We ran rVV10 on C9H7P3 (P-1) and found that its volume is 12.9 Å³ per atom.
When tantalum disulphide (R3̄m) (under an applied pressure of 6 GPa) is calculated with r2SCAN+D3(BJ), the density of states within about 0.2 eV of the Fermi level is 0.453 states/eV per atom and the mean Fermi velocity is 5.815 10⁵ m/s.
When Pb3Te2Br2 (C2/m) (+1.5% biaxial strain in the (001) plane, other dimensions held) is calculated with DFT-HSE06, the onset of strong absorption (10 per μm) is 2.188 eV, the reflectance at 589 nm is 36.98 %, the refractive index at 589 nm is 4.083, the extinction coefficient at 589 nm is 0.279, the refractive index at 193 nm is 0.863 and the extinction coefficient at 193 nm is 1.268.
When SrVAsO₆ (P312) is calculated with DFT-HSE06, the formation energy is -2.22 eV per atom.
When V₂Os (P3̄m1) is calculated with DFT-PBEsol, the formation energy is -0.31 eV per atom.
When Sc₄SnPTe₂ (P2/m) is calculated with r2SCAN+D3(BJ)-ATM+SOC (remark: doubtful: it includes the strain energy of another functional's geometry), the formation energy is -1.30 eV per atom.
When Cd₂LuPt (Cmcm) is calculated with DFT-HSE06, the calculated band gap is 0.00 eV.
When 3R-tantalum(IV) selenide (R3m) (under an applied pressure of 8 GPa) is calculated with DFT (LDA), the density of states within about 0.2 eV of the Fermi level is 0.738 states/eV per atom and the mean Fermi velocity is 3.073 10⁵ m/s.
When LaPtGa₂ (Cmmm) (-4.5% biaxial strain in (010), no Poisson relaxation) is calculated with PET-OMat-S (machine-learned potential), the energy relative to the unstrained cell is 58.07 meV/atom and the mean in-plane stress, positive in tension is -10.55 GPa.
We ran DFT-PBEsol on Ga₆AlN₃As₄ (R3m) and found that its formation energy is -0.05 eV per atom.
We ran MACE-MPA-0 (machine-learned potential) on Sc₃VHf₃N₈ (R3̄m) and found that its formation energy is -1.72 eV per atom.
When NbCo₂Si (Fm3̄m) is calculated with rSCAN, the magnetic moment is 0.73 μB per atom.